First-principles data

Si replacing Mo at the (103)[010] STGB in C11b MoSi2, one antisite atom per 0.99 nm² | RPBE (remark: not checked against measurements) | segregation energy at the most stable site, relative to a substitutional site in bulk MoSi2 (negative = favorable segregation) -0.94 eV